Simulation summary

At the rev-vdW-DF2 level, a 2-atom Ni nanocluster on the (0001) face of 4H-SiC, with one hydrogen atom bound to each outermost silicon atom (energetically lowest form found, including reactive binding to the surface) (remark: the same calculation in r2SCAN+rVV10 missed its lab check; it reacts with the surface, and a lower structure may well be missing) shows an Eb = [n E_adatom/slab − E_cluster/slab − (n − 1) E_slab]/n of 0.31 eV and an E_f/atom, referenced to the bulk metal of 1.54 eV.
At the B3LYP-D4/C-PCM level, NH3-mediated hydrolytic Ge–Ge scission of Ge(GeH3)3-GeH3, a cluster model for germanium, in water (3 extra explicit H2O, [etchant] = 1 M, direct route, no adduct) (remark: this method missed its lab check; ωB97M-V's barriers for Ge and SiGe are far above those from measured etch rates) shows a rise in G at 25 °C evaluated between the same two points as the ωB97M-V barrier of 145.4 kJ mol⁻¹.